Computed values

hydroxylated α-cristobalite SiO2(101) with 4.9 single silanols per nm², reaction O-SbCl2* + Te(SiMe3)2 → O-SbCl(Te(SiMe3))* + SiMe3Cl (ligand swap with a co-reactant; following O-H* + SbCl3 → O-SbCl2* + HCl; the grafted Sb is bonded to one O of the surface), 1.63 nm² cell
functional: r2SCAN+rVV10
Bader partial charge of the reacting antimony atom at the transition state: 1.46 e
Bader partial charge of the reacting chlorine atom at the transition state: -0.71 e
Bader partial charge of the reacting tellurium atom at the transition state: -0.53 e
Bader partial charge of the reacting silicon atom at the transition state: 2.71 e